DFT results

| Compound | Space group | Case | measured | Theory | Calculated band gap [eV] |
|---|---|---|---|---|---|
| Sc2O3 | R-3c | - | Sc2O3 (Ia-3): band gap = 5.7 eV | r²SCAN | 4.73 |
| LaPtSbO6 | P-31m | - | - | LDA | 0.93 |
| Bi2SbS4 | Imma | +2% uniaxial strain along [100] | - | HSE06 | 0.00 |
| Cs2CoF6 | Fm-3m | - | - | HSE06 | 2.14 |
| Li3LuAs2 | P-3m1 | - | - | HSE06 | 0.67 |
| TaMo2B2 | P4/mbm | +2.4% biaxial strain in the (001) plane, other dimensions held | - | MVS | 0.00 |
| CaIn2Te4 | I422 | - | - | HSE06 | 1.42 |
| Hg3Zn3S4Se2 | P3m1 | +1.5% uniaxial strain along [11-20] | - | HSE06 | 0.69 |
| cubic YOH | F-43m | - | YOH (fcc): optical gap = 3.6 eV (film, direct allowed transitions, approximate value) | HSEsol | 4.86 |
| NbVF6 | I4/mmm | - | - | r²SCAN | 0.41 |
| RbAgRuCl6 | P312 | - | - | PBEsol+DMFT | 0.30 |
| B3 BeTe | - | - | band gap = 2.8 eV (zinc blende, 300 K, indirect, optical reflection) | HLE17 | 3.16 |
| C22H14N2O2S | C2/c | - | - | HSE06+D3(BJ) | 2.47 |
| VSn2PtSe8 | P3m1 | +1.6% uniaxial strain along [0001] | - | HSE06 | 0.00 |
| Hf3Cu2AgS8 | R-3m | - | - | HSE06 | 0.00 |
| C6H4ClNO2 | P1 | at 2 GPa | - | HSE06+D3(BJ) | 3.97 |